Al at the symmetric tilt GB in hcp Ru with boundary plane (10-13) and tilt axis [1-210], replacing Ru, 2.25 solute atoms per nm²
functional: LAK + Landauer transport
remark: the same calculation in r2SCAN missed its lab check on pure metals' clean boundaries; may not be converged
ΔRA relative to the clean boundary: 0.161 fΩ m²
resistance-area product: 0.479 fΩ m²
mean probability of electron backscattering at the interface: 45.8 %
ballistic Landauer conductance per unit area: 0.9558 ×10¹⁵ S/m²

Cl at the Σ3 (112)[1-10] symmetric tilt grain boundary (coherent twin) in bcc Mo, replacing Mo, 2.74 solute atoms per nm²
functional: PBEsol + Landauer transport
remark: the same calculation in r2SCAN missed its lab check on pure metals' clean boundaries
ΔRA relative to the clean boundary: 0.247 fΩ m²
resistance-area product: 0.889 fΩ m²
mean probability of electron backscattering at the interface: 52.4 %
ballistic Landauer conductance per unit area: 0.5899 ×10¹⁵ S/m²

Cl-decorated Σ11 (332)[1-10] STGB of FCC Cu, replacing Cu, 3.34 solute atoms per nm²
functional: LAK + Landauer transport
remark: the same calculation in r2SCAN missed its lab check on pure metals' clean boundaries; the solute changed the boundary's structure; may not be converged
ΔRA relative to the clean boundary: 0.345 fΩ m²
resistance-area product: 0.532 fΩ m²
mean probability of electron backscattering at the interface: 37.3 %
ballistic Landauer conductance per unit area: 0.7024 ×10¹⁵ S/m²

interstitial H at the Σ3 (111)[1-10] symmetric tilt grain boundary in CsCl-type RuAl, 3.24 solute atoms per nm²
functional: r²SCAN + Landauer transport
remark: this method missed its lab check on pure metals' clean boundaries; may not be converged
ΔRA relative to the clean boundary: 0.090 fΩ m²
resistance-area product: 1.59 fΩ m²
mean probability of electron backscattering at the interface: 68.8 %
ballistic Landauer conductance per unit area: 0.4319 ×10¹⁵ S/m²

Sn at the Σ5 (210)[001] symmetric tilt grain boundary in fcc Rh, replacing Rh, 6.19 solute atoms per nm²
functional: PBEsol + Landauer transport
remark: the same calculation in r2SCAN missed its lab check on pure metals' clean boundaries; may not be converged
ΔRA relative to the clean boundary: 0.305 fΩ m²
resistance-area product: 0.622 fΩ m²
mean probability of electron backscattering at the interface: 59.3 %
ballistic Landauer conductance per unit area: 0.9536 ×10¹⁵ S/m²

Co on the Ni site at the Σ3 (112)[1-10] symmetric tilt grain boundary of CsCl-type NiAl, segregant areal density 1.24 nm^-2
functional: LDA + Landauer transport
remark: the same calculation in r2SCAN missed its lab check on pure metals' clean boundaries; the solute hardly binds there; the solute's site lies off the boundary plane; the functionals differ widely on the added resistance; what a magnetic solute adds depends strongly on the functional; the functionals differ on the solute's moment; may not be converged; its magnetic state is unsure
ΔRA relative to the clean boundary: 0.036 fΩ m²
resistance-area product: 0.310 fΩ m²
mean probability of electron backscattering at the interface: 24.6 %
ballistic Landauer conductance per unit area: 0.7937 ×10¹⁵ S/m²

B replacing Si at the (101) twin boundary of C54-type TiSi2, 1.24 solute atoms per square nanometre, a-axis shortest, c-axis longest
functional: PBEsol + Landauer transport
remark: the same calculation in r2SCAN missed its lab check on pure metals' clean boundaries; may not be converged
ΔRA relative to the clean boundary: -0.004 fΩ m²
resistance-area product: 0.965 fΩ m²
mean probability of electron backscattering at the interface: 38.3 %
ballistic Landauer conductance per unit area: 0.3966 ×10¹⁵ S/m²

C at the Σ9 (221)[1-10] symmetric tilt grain boundary in fcc Ir, interstitial site, solute coverage 4.51 atoms/nm²
functional: PBEsol with spin–orbit coupling + Landauer transport
remark: the same calculation in r2SCAN missed its lab check on pure metals' clean boundaries; may not be converged
ΔRA relative to the clean boundary: 0.106 fΩ m²
resistance-area product: 0.778 fΩ m²
mean probability of electron backscattering at the interface: 59.3 %
ballistic Landauer conductance per unit area: 0.7625 ×10¹⁵ S/m²